With r²SCAN+D3(BJ), we obtain for Hf₃ZrSe₃Te₅ (P3m1, no. 156) (at 1 GPa) a change in volume of -3.260 %.
Calculations on Ti3Ru2Fe (P4/mmm) (at 6 GPa) with r²SCAN yield a change in volume of -2.547 %.
Calculations on Mn₃Ga (P6₃/mmc, no. 194) (at 2 GPa) with PBEsol (remark: not the ground state) yield a change in volume of -0.918 %.
With HSE06+D3, we obtain for C2H3P (Cmc21) (at 3 GPa) a change in volume of -24.23 %.
With PBEsol, we obtain for FeCoPt (P6₃/mmc, no. 194) (at 6 GPa) a change in volume of -2.335 %.
With HSE06+D3, we obtain for CdI2-type silicon disulfide (P3̄m1, no. 164) (at 2 GPa) a change in volume of -6.232 %.
Calculations on Mg₂Pb₂SnSe₅ (I4/mmm, no. 139) (at 2 GPa) with r²SCAN yield a change in volume of -3.706 %.
Calculations on HfSnO₄ (P4̄m2, no. 115) (at 3 GPa) with r²SCAN yield a change in volume of -1.593 %.
Calculations on Sc₃In₃SnSe₈ (R3̄m, no. 166) (at 2 GPa) with r²SCAN yield a change in volume of -5.354 %.
Calculations on Ti₈Co₇Ir (I4/mmm, no. 139) (at 12 GPa) with r²SCAN yield a change in volume of -5.990 %.
Calculations on Co₂Cu₃In₅ (P3m1, no. 156) (at 16 GPa) with r²SCAN yield a change in volume of -14.13 %.
Calculations on Mg₂GdAg (I4/mmm, no. 139) (at 1.5 GPa) with PBEsol yield a change in volume of -2.676 %.
With r²SCAN+rVV10, we obtain for SnMoSe₄ (Cm, no. 8) (at 2 GPa) a change in volume of -4.666 %.
Calculations on WTa₃Te₈ (P6̄m2, no. 187) (at 4 GPa) with r²SCAN+rVV10 yield a change in volume of -8.446 %.
Calculations on Ge₈SiC₇ (P3m1, no. 156) (at 1.5 GPa) with r²SCAN+rVV10 yield a change in volume of -2.321 %.
With HSE06, we obtain for Mg₃Hg₅S₈ (R3m, no. 160) (at 1 GPa) a change in volume of -1.660 %.
With HSE06, we obtain for bismuth trifluoride (P6₃/mmc, no. 194) (at 10 GPa) a change in volume of -6.575 %.
Calculations on Sr3In2O4Te2 (R-3m) (at 1.5 GPa) with rVV10 yield a change in volume of -3.018 %.
With PBEsol, we obtain for CaCoSb₂ (P4/nmm, no. 129) (at 2 GPa) a change in volume of -3.343 %.
With r²SCAN+D3(BJ), we obtain for C8H12O4 (P-1) (at 2 GPa) (remark: doubtful: two programs disagree under rVV10) a change in volume of -8.497 %.
With r²SCAN, we obtain for CaCoGe (P4/nmm, no. 129) (at 3 GPa) a change in volume of -4.209 %.
Calculations on Ag₆ZnGa (P6̄m2, no. 187) (at 6 GPa) with r²SCAN yield a change in volume of -5.000 %.
With r²SCAN, we obtain for Sn₈GePb₇ (P4̄, no. 81) (at 0.5 GPa) a change in volume of -1.343 %.
With HSE06, we obtain for chalcopyrite CuInS2 (I-42d) (at 4.5 GPa) a change in volume of -6.093 %.
Calculations on MgSn₅O₆ (P4mm, no. 99) (at 6 GPa) with rev-vdW-DF2 yield a change in volume of -13.84 %.
Calculations on C₄H₈N₂O₄ (C2/m, no. 12) (at 4 GPa) with HSE06+D3 yield a change in volume of -12.14 %.
Calculations on Ca2V2Ni11Pd (I4/mmm) (at 2 GPa) with r²SCAN yield a change in volume of -1.317 %.
Calculations on δ-molybdenum mononitride (P6₃mc, no. 186) (at 20 GPa) with r²SCAN yield a change in volume of -5.016 %.
With PBEsol, we obtain for Nb2Fe3Co (P63/mmc) (at 12 GPa) a change in volume of -4.342 %.
Calculations on C₆H₈N₃O₅Re (P1̄, no. 2) (at 6 GPa) with r²SCAN+D3(BJ) yield a change in volume of -17.26 %.
With r²SCAN, we obtain for SRO (P6₃mc, no. 186) (at 5 GPa) a change in volume of -5.862 %.
With r²SCAN, we obtain for aluminum antimonide (R3̄m, no. 166) (at 4 GPa) a change in volume of -5.772 %.